First-principles data

Crystal; Theory; Volume [Å³ per atom]
double perovskite Ba2NbO6Sc; MACE-MPA-0 (machine-learned potential); 14.4